* TiN (space group Fm-3m, #225), open step along [11-2] on the N-terminated (111) surface, unreconstructed single-layer step on vicinal (7 11 9), 13.4 Å terraces, second-lowest-energy edge termination (PBEsol, mid-range μ), least-coordinated atom N with CN 2, stoichiometric, N site with 2 neighbours within 2.53 Å: PBEsol outward displacement from the bulk position normal to the vicinal surface -0.22 angstrom, mean bond strain with respect to the bulk crystal -14.9 %
* P on the Cu site at the CSL interface between Al-terminated θ-CuAl2(001) and Ta-terminated TaN(0001) in the WC structure, solute on an Cu site 3.1 Å from the interface, one per 1.08 nm², 3:15 cell match, 15° rotation, TaN strain 0.1% and -3.7%: r²SCAN (remark: not checked against measurements; an idealized interface, with no sites tried inside the TaN) solute segregation energy, referenced to a substitutional site in bulk CuAl2 (negative values favour segregation) -0.40 eV
* ruthenium (0001) bearing a complete H adlayer in the fcc positions, surface Ru atom (bonded to 2 H and 9 Ru, and to N of the adsorbate; 0.1 Å above the adsorbate-free surface's top heavy atom; one of 2 alike) beside intact adsorbed Al(NMe2)3, adsorbed at an areal density of 0.99/nm²: r²SCAN ΔSCF on r²SCAN+rVV10 geometries (remark: its lab check passed, but had no case like this; a bond of the surface opens) Ru 3d5/2 core-level binding energy (CLBE, Fermi-level reference, aligned to one measured peak) 279.89 eV, Ru 3d5/2 core-level shift with respect to the substrate line -0.10 eV, initial-state component of the Ru 3d5/2 binding energy shift with respect to the substrate line -0.04 eV, final-state relaxation term in BE(Ru 3d5/2) − BE(substrate Ru 3d5/2) -0.06 eV
* bixbyite In2O3, complex of a Mo-on-In substitution and a F interstitial, charge 0, spin 1, on the In site with 6 O at a mean 2.19 Å, about C1 symmetry, nucleus: In with 6 O at 2.13 to 2.22 Å, 3.35 Å from the atom with the most spin: HSE06 (remark: the sign means little, as η is near 1) quadrupolar coupling constant C_Q of ¹¹⁵In 127 MHz, EFG asymmetry parameter η 0.94
* hydroxyl-covered monoclinic HfO2(-111) with OH densities of 2.3 nm⁻² (terminal) and 2.3 nm⁻² (bridging), surface O atom (bonded to Hf, and to Si of the adsorbate; level with the adsorbate-free surface's top heavy atom) beside the adsorbed product of the step O-SiH2(NHtBu)* + H2O → O-SiH2(OH)* + tBuNH2 (earlier: SiH2(NHtBu)2 binds at O-H and loses NHtBu as tBuNH2), adsorbed at an areal density of 0.76/nm²: PBEsol ΔSCF on r²SCAN+rVV10 geometries (remark: its lab check passed, but had no case like this; the product may have lower forms) BE(O 1s) relative to E_vac of the surface prior to adsorption (single-line experimental calibration) 535.46 eV, O 1s core-level shift with respect to the substrate line 0.11 eV
* Si2H6(ads) → SiH3SiH2(ads) + H(ads) on Si-terminated CoSi2(111), iPr-amd-precovered at 1.3 nm⁻², 1.49 nm² cell, iPr-amd: N,N'-diisopropylacetamidinate: optB88-vdW//rev-vdW-DF2 (remark: the same calculation in rev-vdW-DF2 missed its lab check on clean surfaces' barriers) activation energy from the adsorbed reactant 0.72 eV, E_a,rev (from separately adsorbed products) 1.42 eV, E_TS relative to the gas-phase reactant 0.27 eV
* ZrAl3 (space group I4/mmm, #139), D0₂₃ structure, (010)[100] shear, all other stresses relaxed: r²SCAN elastic strain energy per atom at a shear strain of 21% 224.7 meV/atom, elastic strain energy per atom at a shear strain of 24.5% 290.0 meV/atom, elastic strain energy per atom at a shear strain of 28% 355.8 meV/atom, elastic strain energy per atom at a shear strain of 29.8% 387.9 meV/atom, elastic strain energy per atom at a shear strain of 31.5% 416.1 meV/atom
* gaseous InMe(OSiMe3), name: methyl(trimethylsiloxo)indium: binary-encounter-Bethe (BEB) theory on Hartree-Fock orbitals with an ωB97M-V threshold (remark: this method missed its lab check) peak electron-impact total ionization cross section (TICS) 20.2 Å²